- Sc2PtSn (P4/mmm): r²SCAN density of states at the Fermi energy 0.45 per eV per atom
- MgTaCo₄ (#216): r²SCAN density of states at the Fermi energy 0.99 per eV per atom
- MgSc₅N₆ (#12): r²SCAN density of states at the Fermi energy 0.26 per eV per atom
- Zr₃Ti₂Pt₃ (#193): r²SCAN density of states at the Fermi energy 0.70 per eV per atom
- CaCu₃Rh₄O₁₂ (#204): r²SCAN density of states at the Fermi energy 0.49 per eV per atom
- Sc₄PtAu₃ (#47): r²SCAN density of states at the Fermi energy 0.60 per eV per atom
- Cr₂MnZnN (#38): r²SCAN density of states at the Fermi energy 0.19 per eV per atom
- ZrMnSb2 (P-3m1): r²SCAN density of states at the Fermi energy 0.40 per eV per atom
- La₂Ir₄GaSb₃ (#115): r²SCAN density of states at the Fermi energy 0.54 per eV per atom
- Ba₄AlSb₄ (#137): r2SCAN+rVV10 density of states at the Fermi energy 0.68 per eV per atom
- Sc₅CoPd₂ (#55): r²SCAN density of states at the Fermi energy 0.58 per eV per atom
- La₄Cu₃Bi₈ (#115): r2SCAN+rVV10 density of states at the Fermi energy 0.37 per eV per atom